- tetragonal Co4NiSc5 in #123: DFT (PBEsol) density of states within about 0.2 eV of the Fermi level 0.576 states/eV per atom, spin polarisation near the Fermi level 6.00 %, largest spin moment on one atom 0.168 μB
- rhombohedral S2Sc3 in #166, uniaxially strained by +1.2% along [0001]: HSE06 hybrid DFT density of states within about 0.2 eV of the Fermi level 0.571 states/eV per atom
- trigonal C3Si2Ta in #156, uniaxially strained by +2% along [0001]: AM05 density of states within about 0.2 eV of the Fermi level 0.421 states/eV per atom, energy relative to the unstrained cell 5.871 meV/atom, uniaxial stress, positive in tension 7.882 GPa
- tetragonal GeHf2 in #140, uniaxially strained by -1% along [110]: DFT (PBEsol) density of states within about 0.2 eV of the Fermi level 0.399 states/eV per atom, energy relative to the unstrained cell 1.306 meV/atom, uniaxial stress, positive in tension -2.237 GPa